Simulation summary

Formula	Case	Theory	Remark	Thermochemical onset at 0 K [eV]
gas-phase ion-pair formation e⁻ + MoO2Cl2(py) → MoO2Cl2⁻ + pyridine⁺ + e⁻	py: pyridine	ωB97M-V//ωB97X-D3(BJ)	not checked against measurements	7.11
gas-phase dissociative electron attachment e⁻ + Te(tBu)F → TeF⁻ + tBu	-	r²SCAN-D4//ωB97X-D3(BJ)	not checked against measurements	-0.18
gas-phase negative ion formation via e⁻ + RuO₂H → RuO₂ + H⁻	-	B2GP-PLYP-D3(BJ)//ωB97X-D3(BJ)	not checked against measurements	2.13
process CoHCl₂(g) + e⁻ → CoHCl(g) + Cl⁺(g) + 2e⁻	-	PBE0-D3(BJ)//ωB97X-D3(BJ)	not checked against measurements	15.71
Mo(CO)₄(PF₃)⁻ + CO channel of dissociative attachment to Mo(CO)₅(PF₃) in the gas phase	-	PBE0-D3(BJ)//ωB97X-D3(BJ)	not checked against measurements	-0.38
the gas-phase dissociative ionization e⁻ + CoCp(CO)(NH3) → CoCp(CO) + NH3⁺ + 2 e⁻	-	B2GP-PLYP-D3(BJ)//ωB97X-D3(BJ)	not checked against measurements; a ground state's spin is unsure; spin-contaminated	9.89
gas-phase electron-impact dissociative ionization GeCl₂(C₂H₄) + e⁻ → C₂H₄⁺ + GeCl₂ + 2e⁻	-	CCSD(T)//ωB97X-D3(BJ)	not checked against measurements	10.69
gas-phase dissociative electron attachment e⁻ + BMe2Br → BMeBr + CH3⁻	-	PBE0-D3(BJ)//ωB97X-D3(BJ)	not checked against measurements	4.43